Calculated properties

rhombohedral CuTe3 [R-3m] | r2SCAN+rVV10 | average Bader charge of Cu: 0.17 e | average Bader charge of Te: -0.06 e
orthorhombic NaPdGaO4 [Imma] | DFT-r2SCAN | average Bader charge of Na: 0.87 e | average Bader charge of Pd: 1.46 e | average Bader charge of Ga: 1.96 e | average Bader charge of O: -1.07 e
monoclinic Sr2SnGeSe4 [P2/m] | r2SCAN+rVV10 | average Bader charge of Sr: 1.47 e | average Bader charge of Sn: 0.96 e | average Bader charge of Ge: 0.80 e | average Bader charge of Se: -1.18 e
orthorhombic Pd6Zn5As [Immm] | DFT-r2SCAN | average Bader charge of Pd: -0.41 e | average Bader charge of Zn: 0.50 e | average Bader charge of As: -0.04 e
monoclinic C13H19NO5 [P21] | r2SCAN+rVV10 | average Bader charge of C: 0.44 e | average Bader charge of H: 0.08 e | average Bader charge of O: -1.20 e | average Bader charge of N: -1.26 e
tetragonal Sc2IrIn [P4/mmm] | DFT-r2SCAN | average Bader charge of Sc: 1.51 e | average Bader charge of Ir: -1.96 e | average Bader charge of In: -1.06 e
rhombohedral YbHgO2 [R-3m] | DFT-r2SCAN | average Bader charge of Yb: 2.07 e | average Bader charge of Hg: 0.48 e | average Bader charge of O: -1.27 e
hexagonal Pr3TiSb5 [P63/mcm] | r2SCAN+rVV10 | average Bader charge of Pr: 1.49 e | average Bader charge of Ti: 1.24 e | average Bader charge of Sb: -1.14 e
Ac2SnCl2 [P-3m1] | r2SCAN+rVV10 | average Bader charge of Ac: 1.88 e | average Bader charge of Sn: -2.05 e | average Bader charge of Cl: -0.85 e
orthorhombic Mn5Co6Ru [Cmmm] | DFT-r2SCAN | average Bader charge of Mn: 0.50 e | average Bader charge of Co: -0.35 e | average Bader charge of Ru: -0.40 e
orthorhombic ScAgGaSn [Pmmm] | DFT-r2SCAN | average Bader charge of Sc: 1.45 e | average Bader charge of Ag: -0.55 e | average Bader charge of Ga: -0.41 e | average Bader charge of Sn: -0.50 e
C30H34O8 [P-1] | r2SCAN+rVV10 | average Bader charge of C: 0.25 e | average Bader charge of H: 0.05 e | average Bader charge of O: -1.16 e
hexagonal SrPt2P [P6222] | DFT-r2SCAN | average Bader charge of Sr: 1.44 e | average Bader charge of Pt: -0.68 e | average Bader charge of P: -0.09 e
monoclinic SrPtZn11 [C2/m] | DFT-r2SCAN | average Bader charge of Sr: 1.33 e | average Bader charge of Pt: -1.23 e | average Bader charge of Zn: -0.01 e
C19H14O2 [P-1] | r2SCAN+rVV10 | average Bader charge of C: 0.05 e | average Bader charge of H: 0.10 e | average Bader charge of O: -1.16 e
tetragonal CaMnCoP2 [I-4m2] | DFT-r2SCAN | average Bader charge of Ca: 1.45 e | average Bader charge of Mn: 0.71 e | average Bader charge of Co: 0.12 e | average Bader charge of P: -1.14 e
rhombohedral Sc4Ir2Al [R-3m] | DFT-r2SCAN | average Bader charge of Sc: 1.51 e | average Bader charge of Ir: -2.86 e | average Bader charge of Al: -0.30 e
orthorhombic Nb3Mn4B7 [Cmcm] | DFT-r2SCAN | average Bader charge of Nb: 1.42 e | average Bader charge of Mn: 0.38 e | average Bader charge of B: -0.83 e
monoclinic nickel digermanide [C2/m] | DFT-r2SCAN | average Bader charge of Ni: -0.26 e | average Bader charge of Ge: 0.13 e
Ba4NiOs2O12 [R-3m] | r2SCAN+U | average Bader charge of Ba: 1.62 e | average Bader charge of Ni: 1.40 e | average Bader charge of Os: 2.70 e | average Bader charge of O: -1.11 e
KNaZnO2 [C2/c] | DFT-r2SCAN | average Bader charge of K: 0.81 e | average Bader charge of Na: 0.84 e | average Bader charge of Zn: 1.16 e | average Bader charge of O: -1.41 e
Au2TeS [Cm] | r2SCAN+rVV10 | average Bader charge of Au: 0.02 e | average Bader charge of Te: 0.35 e | average Bader charge of S: -0.39 e
Sc2Ru5SiB2 [P4/mbm] | DFT-r2SCAN | average Bader charge of Sc: 1.58 e | average Bader charge of Ru: -0.56 e | average Bader charge of Si: 0.34 e | average Bader charge of B: -0.35 e
Mg2Mn3AlS8 [C2/m] | DFT-r2SCAN | average Bader charge of Mg: 1.67 e | average Bader charge of Mn: 1.37 e | average Bader charge of Al: 2.37 e | average Bader charge of S: -1.23 e